Calculated properties

DFT (r2SCAN) gives Fe2Co2Ni5Au3 [Cm] a magnetic moment per atom of 1.2 μ_B/atom.

hybrid DFT (HSE06) predicts that a (10-10) slab of Fe2Ge (about 11 Å thick, with Co for the outermost Fe) has a magnetic moment per atom of 1.7 μ_B/atom.

DFT (r2SCAN) predicts that MoNiO4(110) [Cmcm] (14.1 Å film) has a magnetic moment per atom of 0.3 μ_B/atom.

DFT (r2SCAN) gives PdMnP(100) [P4/nmm] (5.4 Å film) a magnetic moment per atom of 1.2 μ_B/atom.

SOGGA gives NiFeZr6 [Fmmm] a magnetic moment per atom of 0.0 μ_B/atom.

DFT (PBEsol) predicts that Cu3SmBa2O6(101) [P4/mmm] (3.7 Å film) has a magnetic moment per atom of 0.3 μ_B/atom.

r2SCAN+rVV10 gives CoRh2Pd12 [C2/m] (remark: doubtful: the cells may be in different spin or electronic states, so their differences needn't come from the stated change) a magnetic moment per atom of 0.6 μ_B/atom.

HSE03 gives VTiZrSe6 [Cm] a magnetic moment per atom of 0.2 μ_B/atom.

DFT (PBEsol) gives CuUSb2 [P4/nmm] a magnetic moment per atom of 0.6 μ_B/atom.

DFT (PBEsol) gives a (110) slab of ZnIr4Fe (about 8 Å thick, with Co for the outermost Fe) a magnetic moment per atom of 0.3 μ_B/atom.

DFT (PBEsol) predicts that CrCuBaAs2(100) [I-4m2] (6.1 Å film) (remark: doubtful: the cells may differ in a second way, such as a distortion that only some of them made, so their differences needn't come from the stated change) has a magnetic moment per atom of 0.6 μ_B/atom.

hybrid DFT (HSE06) gives Ga2Pd3Mn(110) [P4/mmm] (6.6 Å film) a magnetic moment per atom of 0.8 μ_B/atom.

DFT (PBEsol) gives Sr3Fe2PbO9 [P-3m1] a magnetic moment per atom of 0.4 μ_B/atom.

DFT (r2SCAN) gives trirutile Cr2TeO6(001) (13.7 Å film) a magnetic moment per atom of 0.5 μ_B/atom.

optB88-vdW gives PtPdRuO6 [P312] a magnetic moment per atom of 0.2 μ_B/atom.

DFT (PBEsol) predicts that Ir2TbSi2(100) [P4/nmm] (6.1 Å film) has a magnetic moment per atom of 1.2 μ_B/atom.